Ag₃AlB₈ (space group P6/mmm) by PBEsol → formation enthalpy 0.3 eV/atom